When CsKMoOF5 (Imm2) ((010) biaxial strain, ε = +1%) is calculated with HSE06, the calculated band gap is 3.4 eV.

When Na3TaS4 (I-42m) is calculated with HSE06, the volume is 28 Å³ per atom.

When ScAgAlSn (Pmmm) is calculated with HSE12s, the bulk modulus is 82 GPa.

We ran SevenNet-l3i5 (machine-learned potential) on NiGa4 (P3_121) and found that its bulk modulus is 63 GPa.